Calculated properties

Na2SrCoO4 [I-4], (100) surface, 8.5 Å film | HISS | net magnetic moment 0.4 μB/atom
Sr2CeO4(010) [Pbam], thickness t = 10.3 Å | HSE06 | calculated smallest direct gap 4.185 eV
TaCu2(11-20) [P6/mmm], thickness t = 8.4 Å | vdW-DF3-opt1 (remark: doubtful: it includes the strain energy of another functional's geometry) | surface energy 2.6 J/m2
YZr2N3 [I4/mmm], P substituting for N (next to 1 Y and 5 Zr), 1 in 15 | r2SCAN | substitution energy 2.4 eV
Ag2S3 [Fdd2] | r2SCAN+D4 | calculated smallest direct gap 1.097 eV
Sc2MnAgC [P4/mmm], neutral Sc vacancy defect, supercell size: 30 atoms | r2SCAN+rVV10 (remark: not the ground state) | density of states within about 0.4 eV of the Fermi level 0.497 states/eV per atom | spin polarisation near the Fermi level -6.40 % | net spin moment of the cell 17.69 μB | largest spin moment on one atom 3.231 μB
Pb5STe4 [C2/m] | HSE06 | calculated widest gap near the Fermi level 1.076 eV | calculated gap between filled and empty levels 1.076 eV
FrNbOBr4 [C2], neutral Fr vacancy, 35-atom cell | vdW-DF-cx | net spin moment of the cell 0.999 μB | largest spin moment on one atom 0.355 μB
Sc3AlN2 [P63/mmc], O at the N position, 1 of 16 replaced | r2SCAN | lattice constant a 3.196 Å | lattice constant c 19.65 Å | mean distance from the doped site to its 6 nearest neighbours 2.258 Å | change in volume per atom -0.262 %
KCuC2 [P42/mmc] | r2SCAN | calculated widest gap near the Fermi level 2.033 eV | calculated gap between filled and empty levels 2.033 eV
Fr4Zn2Cd2SbAs3 [Imm2] | HSE06 | volume 36 Å³/atom
Nb3VTe8, Sb substituting for Te (next to 2 Nb and 1 V) in a sheet, 4.17% Sb | PBEsol (remark: not the ground state; doubtful: the cells may differ in a second way, such as a distortion that only some of them made, so their differences needn't come from the stated change) | density of states within about 0.4 eV of the Fermi level 0.499 states/eV per atom | spin polarisation near the Fermi level -4.46 % | net spin moment of the cell 0.148 μB | largest spin moment on one atom 0.664 μB
Ru3Co [P63/mmc] | PBEsol+DMFT | largest lasting moment of a d shell in the paramagnet 0.189 μB | largest instantaneous moment of a d shell 1.572 μB | mass enhancement of the quasiparticles 1.280
Hf4C3N, slab model of the (110) surface, ~11 Å thick ({100} of the parent cubic lattice), outermost C replaced by Ge | EV93 | work function 3.8 eV
RhPd2In4 [I4/mmm], neutral In vacancy defect, 28-atom simulation cell, with respect to the elemental phases | r2SCAN+SOC (remark: doubtful: it includes the strain energy of another functional's geometry) | formation energy 1.2 eV
BPSe4(100) [I-4], thickness t = 5.6 Å | r2SCAN+rVV10 (remark: doubtful: it includes the strain energy of another functional's geometry) | surface energy 0.4 J/m2
MoO2Cl2 [Cc], nanosheet, 2-layer | LDA (remark: doubtful) | hole mass (harmonic mean over directions) 7.135 m_e
Ca2BN [C2/m], neutral Ca interstitial, 24-atom cell, from the pure elements | AM05 (remark: doubtful: it includes the strain energy of another functional's geometry) | formation energy 3.0 eV
Ag4Al7(001) [C2/m], thickness t = 13.1 Å | r2SCAN | surface energy 1.1 J/m2
A15 Mo3Pt, Ir at the Pt position, dopant: Ir, 25% | r2SCAN (remark: doubtful) | density of states within about 0.4 eV of the Fermi level 1.008 states/eV per atom
SrCaZn2Sn2(11-20) [P3m1], thickness t = 4.7 Å | HSE06 | calculated band gap 0.5 eV
MnAsSe4, nanosheet | PBEsol | work function 5.3 eV
LaBiO2Te [I4mm], neutral Bi-on-La antisite, 25-atom cell, from the pure elements | r2SCAN+rVV10 | formation energy 5.7 eV
CuNi3O4 [Fmmm] | HSE06 | formation energy -1.0 eV/atom